DFT results

DFT-LDA predicts that Cd3PI3 [Pm] has a ΔH_f of -0.6 eV atom⁻¹.
SOGGA gives Al2In2PAs3 [C2/m] (+3.6% biaxial strain in the (001) plane, other dimensions held) a calculated band gap of 0.0 eV.
DFT (PBEsol) gives tetragonal PdSrZn3 [I4mm] a stiffness matrix element C33 of 82.66 GPa, a stiffness matrix element C44 of 26.90 GPa, a ħω_p (directional average) of 5.681 eV, an in-plane Drude plasma frequency of 6.151 eV, an unscreened plasma frequency along c of 4.597 eV and a ⟨ρλ⟩ (orientational average) of 12.30 10⁻¹⁶ Ω m².
optB88-vdW predicts that WC-type MoP (+0.5% (0001) biaxial strain) has an average DOS within approximately ±0.2 eV of the Fermi level of 0.434 states/eV per atom, an average Fermi velocity of 5.673 10⁵ m/s, a ħω_p (directional average) of 5.240 eV, an in-plane Drude plasma frequency of 4.960 eV, an unscreened plasma frequency along c of 5.760 eV and a ⟨ρλ⟩ (orientational average) of 11.42 10⁻¹⁶ Ω m².